Calculated properties

According to r²SCAN molecular dynamics, the recoil ejection of HfBr from the surface of hydroxylated monoclinic HfO2(-111), with 2.3 terminal OH and 2.3 bridging OH per nm², then modified (OH replaced by Br: 3.1 per nm²) (kick along the outward normal to the group HfBr as a whole with ligands that it shared with its neighbours, which has 5 Hf-O, 1 Hf-Br and 1 Br-Hf bonds to the surface and whose Hf lies 2.05 Å below the highest atom, 1.31 nm² cell at 0 K, one trajectory after a recoil of 23.82 eV, the departing fragment being the kicked atoms with any ligands that hung on them, less any that have broken away) has a magnetic moment within the departing fragment's atomic spheres (at 13.3 fs) of 0.00 μB, a magnetic moment within the departing fragment's atomic spheres (at 25.3 fs) of 0.00 μB, a magnetic moment within the departing fragment's atomic spheres (at 38.8 fs) of 0.00 μB, a magnetic moment within the departing fragment's atomic spheres (at 55.3 fs) of 0.00 μB, a magnetic moment within the departing fragment's atomic spheres (at 73.3 fs) of 0.00 μB and a magnetic moment within the departing fragment's atomic spheres (at 94.3 fs) of 0.00 μB.